Calculated properties

| compound | space group | method | theoretical band gap [eV] |
|---|---|---|---|
| C12H19NO7 | P21, #4 | HSE06 hybrid DFT | 6.10 |
| Sr2MnPt4Sn3 | P-4m2, #115 | r2SCAN meta-GGA | 0.00 |